Computed values

LAK on r²SCAN geometries gives a Zn atom (bonded to 4 O at 1.82 to 2.17 Å) in reduced-density amorphous InGaZnO4 (ρ = 4.75 g cm⁻³) (defect-free, quenched sample 8) (remark: such values missed their lab check; a learned potential made the glass) a ⁶⁷Zn NQCC (C_Q) of -35.3 MHz.